{"compound": "Re1 S2 Se2 Ta1", "system": "nanosheet", "method": "r2SCAN meta-GGA", "conduction band minimum below the vacuum level [eV]": 4.41}
{"compound": "F8 Sn1 Ti1", "system": "nanosheet, biaxial strain ε∥ = +1%", "method": "DFT (PBEsol)", "conduction band minimum below the vacuum level [eV]": 6.54}